Computed values

## Ge8Ni5Sc9 in Immm
r2SCAN results
vibrational free energy (50 K): 34 meV/atom
vibrational free energy (100 K): 31 meV/atom
vibrational free energy (200 K): 15 meV/atom
vibrational free energy (298 K): -12 meV/atom
vibrational free energy (600 K): -137 meV/atom
vibrational free energy (1000 K): -362 meV/atom